[linear response in PBEsol] L12 YPd3: electron-phonon coupling λ = 0.20
[linear response in PBEsol] cubic ReO3: electron-phonon coupling λ = 0.20